r2SCAN+SOC gives the (100) surface of Ti2MoAl3 [Cmmm] (8.1 Å film) (remark: doubtful: it includes the strain energy of another functional's geometry) a γ$_{surf}$ of 1.78 J/m^2. r2SCAN+rVV10 gives the point defect V$_{Mo}$[0] in hexagonal ordered TiW$_{0.5}$Mo$_{0.5}$Te$_4$ [P$\bar{6}$m2, No. 187] (48-atom simulation cell) an electronic density of states near the Fermi level (within about 0.4 eV) of 0.464 states/eV per atom. r2SCAN+rVV10 predicts that the trigonal Pb$_3$Se$_2$Te(11$\bar{2}$0) surface [P$\bar{3}$m1, No. 164] (8.8-Å-thick slab) has a calculated E$_g$ of 1.31 eV. r2SCAN meta-GGA gives rhombohedral Y$_8$SbB$_{18}$ [R3m, No. 160] (middle dopant–dopant configuration) an electronic density of states near the Fermi level (within about 0.4 eV) of 0.265 states/eV per atom.